DFT results

Calculations on the SiO2 (110) (I-42d)/tetragonal CuGaSe2 (101) heterojunction with r²SCAN+rVV10 with HSE06 band edges yield a valence offset (film less substrate) of -4.10 eV and a conduction offset (film less substrate) of 2.36 eV. Calculations on the cubic PbS (110)/SiO2 (110) (I-42d) heterojunction, coincidence cell 2 with r²SCAN+rVV10 with HSE06 band edges yield a valence offset (film less substrate) of 3.72 eV and a conduction offset (film less substrate) of -3.67 eV. Calculations on the tetragonal ScPO4 (110)/monoclinic Ta2O5 (100) heterojunction with r²SCAN+rVV10 with HSE06 band edges yield a valence offset (film less substrate) of -0.309 eV and a conduction offset (film less substrate) of 1.71 eV. Calculations on the hexagonal WS2 (0001)/rhombohedral SrNiF6 (11-20) heterojunction with r²SCAN+rVV10 with HSE06 band edges yield a valence offset (film less substrate) of 3.11 eV and a conduction offset (film less substrate) of 0.782 eV. Calculations on the orthorhombic MoO3 (100)/monoclinic V2O5 (001) heterojunction with r²SCAN+rVV10 with HSE06 band edges yield a valence offset (film less substrate) of 0.299 eV and a conduction offset (film less substrate) of 0.669 eV. With r²SCAN+rVV10 with HSE06 band edges, we obtain for the rhombohedral BaNiF6 (11-20)/trigonal CaZn2P2 (0001) heterojunction a valence offset (film less substrate) of -3.53 eV and a conduction offset (film less substrate) of -1.04 eV. Calculations on the orthorhombic CaMnO3 (010)/HfO2 (010) (Pbca) heterojunction with r²SCAN+rVV10 with HSE06 band edges yield a valence offset (film less substrate) of 0.578 eV and a conduction offset (film less substrate) of -3.52 eV. Calculations on the cubic NaH (100)/cubic PbTiO3 (100) heterojunction with r²SCAN+rVV10 with HSE06 band edges yield a valence offset (film less substrate) of -0.836 eV and a conduction offset (film less substrate) of 1.35 eV. With r²SCAN+rVV10 with HSE06 band edges, we obtain for the cubic Ar (100)/hexagonal AlN (11-20) heterojunction a valence offset (film less substrate) of -4.78 eV and a conduction offset (film less substrate) of -0.0155 eV. Calculations on P63/m Ba4Ta2O9(10-10) on P-43m Cu3TaTe4(110) with r²SCAN+rVV10 with HSE06 band edges yield a valence offset (film less substrate) of -1.61 eV and a conduction offset (film less substrate) of 2.36 eV. Calculations on P21/m HfS3(001) on P-4m2 AlInAs2(100) [zincblende (110)] with r²SCAN+rVV10 with HSE06 band edges yield a valence offset (film less substrate) of -1.36 eV and a conduction offset (film less substrate) of -0.824 eV. Calculations on F-43m AlAs(100) on Fm-3m BaO(100), fit 2 with r²SCAN+rVV10 with HSE06 band edges yield a valence offset (film less substrate) of 2.19 eV and a conduction offset (film less substrate) of 0.942 eV. Calculations on R-3m KLuS2(10-11) on Fd-3m Si(100), fit 2 with r²SCAN+rVV10 with HSE06 band edges yield a valence offset (film less substrate) of -1.61 eV and a conduction offset (film less substrate) of 0.558 eV. With r²SCAN+rVV10 with HSE06 band edges, we obtain for Pmc21 InGaN2(100) [wurtzite (11-20)] on Amm2 BaTiO3(100) a valence offset (film less substrate) of 1.28 eV and a conduction offset (film less substrate) of -0.644 eV. With r²SCAN+rVV10 with HSE06 band edges, we obtain for the orthorhombic MgTe2O5 (110)/hexagonal MoSe2 (0001) heterojunction a valence offset (film less substrate) of -0.608 eV and a conduction offset (film less substrate) of 1.26 eV. With r²SCAN+rVV10 with HSE06 band edges, we obtain for the tetragonal BaSrTi2O6 (100) [perovskite (110)]/cubic Si (110) heterojunction, coincidence cell 2 a valence offset (film less substrate) of -2.80 eV and a conduction offset (film less substrate) of -0.613 eV. With r²SCAN+rVV10 with HSE06 band edges, we obtain for the hexagonal GaN (11-20)/tetragonal Cu2ZnSnS4 (100) heterojunction a valence offset (film less substrate) of -1.41 eV and a conduction offset (film less substrate) of 0.456 eV. With r²SCAN+rVV10 with HSE06 band edges, we obtain for Pnnm InS(010) on P21/m In6S7(001) a valence offset (film less substrate) of -0.357 eV and a conduction offset (film less substrate) of 0.825 eV. With r²SCAN+rVV10 with HSE06 band edges, we obtain for the tetragonal BiOF (001)/cubic ZnTe (100) heterojunction a valence offset (film less substrate) of -3.01 eV and a conduction offset (film less substrate) of -0.846 eV. Calculations on Fm-3m K2Te(111) on Fm-3m RbBr(100) with r²SCAN+rVV10 with HSE06 band edges yield a valence offset (film less substrate) of 2.25 eV and a conduction offset (film less substrate) of -0.333 eV. Calculations on the tetragonal FeF2 (110)/monoclinic TaON (11-1) heterojunction with r²SCAN+rVV10 with HSE06 band edges yield a valence offset (film less substrate) of 1.26 eV and a conduction offset (film less substrate) of 1.89 eV. With r²SCAN+rVV10 with HSE06 band edges, we obtain for the orthorhombic CdP2 (100)/monoclinic Ba2ZnO3 (001) heterojunction a valence offset (film less substrate) of 2.01 eV and a conduction offset (film less substrate) of -0.338 eV. With r²SCAN+rVV10 with HSE06 band edges, we obtain for the tetragonal ThSiO4 (110)/hexagonal ZnO (10-10) heterojunction a valence offset (film less substrate) of -1.33 eV and a conduction offset (film less substrate) of 2.95 eV. Calculations on the orthorhombic Rb2ZnCl4 (011)/orthorhombic Si2CN4 (100) heterojunction, coincidence cell 2 with r²SCAN+rVV10 with HSE06 band edges yield a valence offset (film less substrate) of -1.53 eV and a conduction offset (film less substrate) of -1.33 eV.